1. 4H-SiC, boron-magnesium pair (B_Si–Mg_Si), 4H polytype, charge 0, spin 3/2, on the quasi-cubic site of Si and the quasi-cubic site of Si, about C1 symmetry, nucleus: C with 3 Si at 1.85 to 1.87 Å and 1 Mg at 2.15 Å, 3.63 Å from the atom with the most spin: HSE (remark: the ground state is unsure) A_iso(¹³C) 12.8 MHz, ¹³C anisotropic hyperfine parameter b (A∥ = a + 2b) 12.7 MHz, ∫(ρ↑ − ρ↓) dV over the atom's Voronoi cell 0.406 electrons, net s-electron spin within the atom's projector augmented-wave sphere 0.013 electrons, integrated p spin density inside the atomic PAW sphere 0.220 electrons
2. C (Fd-3m), Mg on C's site next to a vacancy of C, charge +1, spin 3/2, about C2h symmetry, nucleus: C with 3 C at 1.49 to 1.51 Å and 1 Mg at 2.10 Å, with the most spin, mean of 2 alike: r2SCAN on HSE06 geometries (remark: a state with opposed spins is lower; the ground state is unsure; in a test radical the isotropic part was over 25% off the all-electron value) A_iso(¹³C) 52.8 MHz, ¹³C anisotropic hyperfine parameter b (A∥ = a + 2b) 19.5 MHz